Computed values

Formula	Space group	Theory	ΔHf [eV/atom]
KMgP	P4/nmm	r2SCAN	-0.8
Li₁₂Zn₃Al₃Sn₂	Imm2	PBEsol	-0.3
h-ZrRuAs	-	r²SCAN+rVV10	-1.0
ThAu₂	P6/mmm	r2SCAN	-0.8